Calculated properties

crystal, space group, case, theory, remark, ΔEf [eV]
Sb6S2Te7, P-1, "point defect Va_Te^{×} (site 2 of 4), 30-atom cell, from the pure elements", r²SCAN+D3(BJ), doubtful: it includes the strain energy of another functional's geometry, 1.17
Nb6Mo5Ge, C2/m, "neutral Nb vacancy (next to 1 Ge, 7 Mo and 6 Nb), 24-atom cell, from the pure elements", PBEsol, -, 4.08
CoPtNi6, P4/mmm, "point defect Pt_Ni^{×} (next to 4 Co and 8 Ni), 32-atom cell, from the pure elements", PET-OMat-S (machine-learned potential), -, -0.25
In2Ga2P3As, Pm, "point defect Va_P^{×} (site 6 of 6), 32-atom cell, from the pure elements", vdW-DF-C09, doubtful: it includes the strain energy of another functional's geometry, 2.02